r2SCAN run on LaS2 (100) surface in No. 62, terminated by a half layer of S, with a half layer of S, LaS, LaS and S beneath, from the bulk band edges finished: ionization energy = 5.40 eV
HSE06 run on SrGd2O4 (001) surface in No. 62, O-terminated, with O and Sr beneath, from the bulk band edges finished: ionization energy = 6.21 eV